Simulation summary

Within DFT-HSE06, the (1 0 0) face of Sc₂Ag₃Ga₂ in Cmmm (slab thickness = 10.3 Å) is found to have a calculated bandgap energy of 0.00 eV.